At the r²SCAN level, intermetallic CaPdGa [P-62m] shows a wavelength at the reflectance minimum of 410 nm and a reflectance at the dip minimum of 38 %. At the r2SCAN+rVV10 level, NaAg2Br4 (sodium silver bromide) [Imma] shows a wavelength at the reflectance minimum of 640 nm and a reflectance at the dip minimum of 3 %. At the r²SCAN level, intermetallic Nb4Ru4Ir [I4/mmm] shows a wavelength at the reflectance minimum of 560 nm and a reflectance at the dip minimum of 59 %. At the r²SCAN level, intermetallic Y3RuZn [Fmmm] shows a wavelength at the reflectance minimum of 410 nm and a reflectance at the dip minimum of 49 %. At the r²SCAN level, intermetallic Ca3Cd2Ga [P-3m1] shows a wavelength at the reflectance minimum of 550 nm and a reflectance at the dip minimum of 50 %. At the r²SCAN level, B2 VRu [Pm-3m] shows a wavelength at the reflectance minimum of 520 nm and a reflectance at the dip minimum of 56 %. According to r²SCAN, SrNiSn3 [Cmmm] has a wavelength at the reflectance minimum of 400 nm and a reflectance at the dip minimum of 47 %. According to r²SCAN, Ge1 Pd1 Si2 Sr1 [I4mm] has a wavelength at the reflectance minimum of 600 nm and a reflectance at the dip minimum of 45 %. At the r²SCAN level, intermetallic NaBa2Ag2 [P4/mbm] shows a wavelength at the reflectance minimum of 510 nm and a reflectance at the dip minimum of 41 %. According to r²SCAN, SrCoIrP2 (strontium cobalt iridium phosphide) [I-4m2] has a wavelength at the reflectance minimum of 480 nm and a reflectance at the dip minimum of 34 %. According to r²SCAN, intermetallic Fe7Co2 [P-3m1] has a wavelength at the reflectance minimum of 410 nm and a reflectance at the dip minimum of 50 %. At the r²SCAN level, Sc2Ru5AlB2 (scandium ruthenium aluminum boride) [P4/mbm] shows a wavelength at the reflectance minimum of 530 nm and a reflectance at the dip minimum of 36 %. According to r²SCAN, Cu2MnSb [P4/mmm] has a wavelength at the reflectance minimum of 660 nm and a reflectance at the dip minimum of 55 %. According to r²SCAN, Fe3Co4Ge (iron cobalt germanide) [P4/mmm] has a wavelength at the reflectance minimum of 440 nm and a reflectance at the dip minimum of 52 %. According to r²SCAN, intermetallic Sr2MgGa3Sn4 [P-4m2] has a wavelength at the reflectance minimum of 710 nm and a reflectance at the dip minimum of 54 %. At the r²SCAN level, intermetallic TaCoNiGa [F-43m] shows a wavelength at the reflectance minimum of 570 nm and a reflectance at the dip minimum of 42 %. At the r²SCAN level, intermetallic SrAgInSn2 [I-4m2] shows a wavelength at the reflectance minimum of 460 nm and a reflectance at the dip minimum of 54 %. At the r²SCAN level, Ag1 As1 Ce1 O1 [P4/nmm] shows a wavelength at the reflectance minimum of 480 nm and a reflectance at the dip minimum of 10 %. At the r²SCAN level, Sr2Pd3AuAs4 (strontium palladium gold arsenide) [P-4m2] shows a wavelength at the reflectance minimum of 400 nm and a reflectance at the dip minimum of 27 %. At the r²SCAN level, intermetallic Co2AuAl3 [P4/mmm] shows a wavelength at the reflectance minimum of 600 nm and a reflectance at the dip minimum of 41 %. At the r²SCAN level, intermetallic Mg3Zr12Ti [P4/mmm] shows a wavelength at the reflectance minimum of 450 nm and a reflectance at the dip minimum of 54 %. At the r²SCAN level, HfTiCu [P4/mmm] shows a wavelength at the reflectance minimum of 740 nm and a reflectance at the dip minimum of 55 %. According to r²SCAN, Al2 N1 O1 Ti4 [P-3m1] has a wavelength at the reflectance minimum of 580 nm and a reflectance at the dip minimum of 49 %. According to r²SCAN, TmH2 [Fm-3m] has a wavelength at the reflectance minimum of 650 nm and a reflectance at the dip minimum of 1 %.